Computed values

Compound  Case  Functional  Remark  Result
α-cristobalite SiO2 (101) with a trimethylsiloxy grafting density of 2.4 nm⁻² and a surface OH density of 2.4 nm⁻²  O atom (bonded to O and Si of the surface; accepting an H bond from O) of adsorbed atomic O, surface coverage 0.61 nm⁻²  r²SCAN ΔSCF on r²SCAN+rVV10 geometries  its lab check passed, but had no case like this; one of several forms of this termination; at best metastable, as a reacted form is lower; a bond of the surface opens  O 1s XPS shift due to initial-state effects, measured from the substrate's own peak 1.68 eV
hydroxylated hexagonal La2O3(0001) (10.0 OH/nm²)  surface O atom (bonded to 4 La; 2.4 Å below the surface's top heavy atom; one of 5 alike)  r²SCAN ΔSCF on r²SCAN+rVV10 geometries  its lab check passed, but had no case like this; one of several forms of this termination; the surface is metastable, as it has a lower form; the substrate's O line converged slowly  O 1s XPS shift due to initial-state effects, measured from the substrate's own peak -0.13 eV
HfO2 (monoclinic, (001) orientation) on SiO2 (amorphous)  O atom (bonded to 1 Si at 1.61 Å and 2 Hf at 2.25 to 2.31 Å; 4.6 Å from the defect's centre; 0.2 Å into the monoclinic HfO2 from the interface) at an O vacancy with 2 La in place of 2 Hf beside it (charge -1; spin moment 1 μB; 0.9 Å into the monoclinic HfO2 from the interface) in a stack  PBEsol ΔSCF on HSE06 geometries  atoms' shifts narrowly missed their lab check; one small model of the interface; includes a wider rearrangement of the stack  initial-state O 1s binding-energy shift with respect to the mean peak position inside the monoclinic HfO2 without the defect -0.33 eV; core-hole screening contribution to the O 1s binding energy shift, referenced to the average over interior sites of defect-free m-HfO2 0.63 eV
Si(100)-(2×1) with every dimer capped by one OH and one H, the OH groups aligned on one side of the row  O atom (in CO2; bonded to C) of reacted CO2 (inserted into a surface Si-Si bond), surface coverage 0.85 nm⁻²  r²SCAN ΔSCF on r²SCAN+rVV10 geometries  not checked against measurements; other products may be lower  O 1s binding-energy shift excluding final-state relaxation, relative to O bound to C in gaseous CO2 -1.98 eV
hydroxyl-terminated α-Al2O3(0001) at a bridging OH coverage of 15.3 nm⁻²  O atom (in C2H6AlO3; bonded to 2 O) of the adsorbed product of the step O-AlMe2* + O3 → O-AlMe(CH2-OOOH)* (earlier: AlMe3 monomer binds at O-H and loses Me as CH4), surface coverage 0.73 nm⁻²  r²SCAN ΔSCF on r²SCAN+rVV10 geometries  its lab check passed, but had no case like this; the product may have lower forms  O 1s XPS shift due to initial-state effects, measured from the substrate's own peak 4.37 eV
(100) surface of Si0.5Ge0.5 with each dimer capped by OH at silicon and H at germanium, the groups alternating sides along the row  O atom (in ClMoO2; bonded to Mo; accepting an H bond from O; one of 2 alike) of the adsorbed product of the step O-H* + MoO2Cl2 → O-MoO2Cl* + HCl, surface coverage 0.82 nm⁻²  r²SCAN ΔSCF on r²SCAN+rVV10 geometries  not checked against measurements; one random arrangement of the alloy; the product may have lower forms  O 1s binding-energy shift excluding final-state relaxation, relative to O bound to Mo in gaseous MoO2Cl2 -0.66 eV
bare GaAs(110) surface  O atom (in O2; bonded to O, and to As and Ga of the surface) of reacted O3 (split into O2 (on As and Ga) and O (on Ga)), surface coverage 0.74 nm⁻²  r²SCAN ΔSCF on r²SCAN+rVV10 geometries  not checked against measurements; other products may be lower  initial-state part of the O 1s shift (relative to O bonded to 2 O in gaseous O3) -5.18 eV
non-crystalline Al2O3 layer over a non-crystalline InGaZn4O7 underlayer  O atom (bonded to 2 Al at 1.78 to 1.81 Å and 1 Zn at 2.20 Å; 4.1 Å from the defect's centre; 0.6 Å into the amorphous Al2O3 from the interface) at an O vacancy with 2 N in place of 2 O beside it (charge +3; spin moment 1 μB; 1.3 Å into the amorphous Al2O3 from the interface) in a stack  PBEsol ΔSCF on HSE06 geometries  atoms' shifts narrowly missed their lab check; one small model of the interface; includes a wider rearrangement of the stack; atoms move off their sites; includes this model's interface dipole  initial-state O 1s CLS vs. the mean line of the defect-free a-InGaZn4O7 interior 0.05 eV; final-state relaxation component of the oxygen 1s photoemission shift from the average line inside the amorphous InGaZn4O7 before the defect is introduced 0.78 eV
Al2O3 on Al0.25Ga0.75N(0001)  O atom (bonded to 3 Al at 1.78 to 2.00 Å; 6.4 Å from the defect's centre; 5.0 Å into the amorphous Al2O3 from the interface at the Ga face (0001) of Al0.25Ga0.75N) at an O vacancy (charge +1; spin moment 1 μB; 3.2 Å into the amorphous Al2O3 from the interface at the N face (000-1) of Al0.25Ga0.75N) in a stack  PBEsol ΔSCF on HSE06 geometries  atoms' shifts narrowly missed their lab check; one small model of the interface; the glass has partly ordered  O 1s chemical shift due to initial-state effects, relative to the same atom in the defect-free system 0.22 eV; ΔE_B^final(O 1s), screening term only, vs. the same atom without the defect -0.02 eV
N-incorporated SiO2 on Si(001)  O atom (bonded to 2 Si at 1.63 to 1.64 Å with an angle of 142°; 3.2 Å from the defect's centre; 1.7 Å into the amorphous SiO2 from the interface) at a Si dangling bond (backed by three Si, a model of the Pb1 centre) (charge 0; spin moment 1 μB; 0.6 Å into the Si from the interface) in a stack  PBEsol ΔSCF on HSE06 geometries  atoms' shifts narrowly missed their lab check; one small model of the interface  initial-state O 1s CLS vs. the mean line of the defect-free a-SiO2 interior 0.08 eV; final-state relaxation component of the oxygen 1s photoemission shift from the average line inside the amorphous SiO2 before the defect is introduced -0.63 eV
clean (-111) face of HfO2 in the monoclinic phase  O atom (bonded to N, and to Hf of the surface) of intact adsorbed N2O, surface coverage 0.76 nm⁻²  r²SCAN ΔSCF on r²SCAN+rVV10 geometries  not checked against measurements  O 1s binding-energy shift excluding final-state relaxation, relative to O bound to N in gaseous N2O 1.00 eV
bare a-InGaZnO4  O atom (bonded to Ru, and to In of the surface) of intact adsorbed RuO4, surface coverage 0.86 nm⁻²  r²SCAN ΔSCF on r²SCAN+rVV10 geometries  not checked against measurements; one small patch, and a learned potential made the glass  O 1s binding-energy shift excluding final-state relaxation, relative to O bound to Ru in gaseous RuO4 -0.58 eV
HfSiO4 on (001) silicon  O atom (bonded to 2 Si at 1.64 Å with an angle of 144°; 4.1 Å from the defect's centre; 0.1 Å into the Si from the interface) at a Si dangling bond (backed by three Si) (charge 0; spin moment 1 μB; 0.6 Å into the Si from the interface) in a stack  PBEsol ΔSCF on HSE06 geometries  atoms' shifts narrowly missed their lab check; one small model of the interface  O 1s chemical shift due to initial-state effects, relative to the same atom in the defect-free system 0.01 eV; ΔE_B^final(O 1s), screening term only, vs. the same atom without the defect 0.00 eV
SiO2 on Si0.5Ge0.5(001) strained to Si  O atom (bonded to 2 Si at 1.61 to 1.63 Å with an angle of 167°; 1.6 Å from the defect's centre; 0.4 Å into the amorphous SiO2 from the interface) at a Si dangling bond (backed by one Ge, one O and one Si) (charge 0; spin moment 1 μB; 0.7 Å into the Si0.5Ge0.5 from the interface) in a stack  PBEsol ΔSCF on HSE06 geometries  atoms' shifts narrowly missed their lab check; one small model of the interface; the alloy is an ordered stand-in  initial-state O 1s CLS vs. the mean line of the defect-free a-SiO2 interior 0.09 eV; final-state relaxation component of the oxygen 1s photoemission shift from the average line inside the amorphous SiO2 before the defect is introduced -1.18 eV
zinc-blende ZnS(110), with one H2S for each top Zn, a third of them split into SH and H  O atom (in ClMoO2; bonded to Mo; accepting an H bond from S; one of 2 alike) of the adsorbed product of the step S-H* + MoO2Cl2 → S-MoO2Cl* + HCl, surface coverage 0.82 nm⁻²  r²SCAN ΔSCF on r²SCAN+rVV10 geometries  not checked against measurements; the surface is metastable, as it has a lower form; the product may have lower forms  O 1s binding-energy shift excluding final-state relaxation, relative to O bound to Mo in gaseous MoO2Cl2 -1.11 eV
hydroxylated monoclinic ZrO2(-111), with 4.5 bridging OH per nm²  O atom (in C6H18N3O3Zr; bonded to H and O; accepting an H bond from O, donating an H bond to O) of the adsorbed product of the step O-Zr(NMe2)3* + O3 → O-Zr(NMe2)2(NMeCH2-OOOH)* (earlier: Zr(NMe2)4 binds at O-H and loses NMe2 as HNMe2), coverage 0.75 per nm²  r²SCAN ΔSCF on r²SCAN+rVV10 geometries  its lab check passed, but had no case like this; the product may have lower forms  O 1s XPS shift due to initial-state effects, measured from the substrate's own peak 3.15 eV